First-principles data

Crystal, Symmetry, Functional, Remark, Formation energy [eV/atom]
Cs4Li4SeS3, Cm, WC, doubtful: it includes the strain energy of another functional's geometry, -1.15
Y6Sb5Se, C2/m, MACE-MPA-0 (machine-learned potential), -, -1.29